CaAs₂O₆ (P3̄1m) by MS2 (remark: doubtful: it includes the strain energy of another functional's geometry) => enthalpy of formation -1.83 eV atom⁻¹